DFT results

The (110) face of diamond (carbon) (H-passivated thin film, t = 8.8 Å) was studied in r²SCAN+D3(BJ)-ATM, where its CBM depth below vacuum equals 0.62 eV.
Al1 Co3 Fe2 (P-3m1) was studied in PBEsol (remark: doubtful: it includes the strain energy of another functional's geometry), where its enthalpy of formation equals -0.22 eV/atom.
Ge4 Hf1 Ni4 Pd2 V1 (I4mm) was studied in SevenNet-l3i5 (machine-learned potential), where its enthalpy of formation equals -0.45 eV/atom.
Within WC, the point defect Bi_Ge (site 2 of 3) in Ge3 Si5 (R3m) (substitution level 1/12) (remark: doubtful: it includes the strain energy of another functional's geometry) is found to have an energy of substitution of 1.50 eV.
Within PBEsol, the neutral point defect V_N (next to 2 Nb and 4 Zr) in N2 Nb1 Zr1 (Pmma) (32-site supercell) is found to have a mean radial shift ⟨Δr⟩ of the defect's first neighbours (negative if inward) of 0.026 angstrom and a maximum host-atom displacement of 0.065 angstrom.
Within SevenNet-0+D3(BJ) (machine-learned potential), the (0001) face of quartz-type germanium dioxide (9.5 Å thick) is found to have a surface energy per unit area of 0.90 J/m².
The (10-10) face of MoN (molybdenum mononitride) (P6₃/mmc) (12.3 Å thick) was studied in PBEsol, where its electronic density of states near the Fermi level (within about 0.2 eV) equals 0.522 states/eV per atom.
Within LDA, Hf1 Se4 Sn1 (P2/m) (remark: doubtful: it includes the strain energy of another functional's geometry) is found to have an enthalpy of formation of -0.82 eV/atom.
C4 Ge1 Si3 (P-43m) was studied in MACE-MPA-0+D3(BJ) (machine-learned potential), where its atomic volume equals 10.7 Å³ per atom.
Within CHGNet 0.3.0+D3(BJ) (machine-learned potential), the (10-10) face of 2H-aluminum phosphide (6.7 Å thick) is found to have a surface energy per unit area of 0.74 J/m².
The (010) face of anduoite (ruthenium diarsenide) (15.4 Å thick) was studied in r²SCAN, where its calculated E_gap equals 0.32 eV. Measurements on bulk RuAs2 (Pnnm) find an optical gap of 0.8 eV (300 K, direct, approximate).
The (101) face of gamma-TiCu (16.6 Å thick) was studied in PBE, where its workfunction equals 4.29 eV.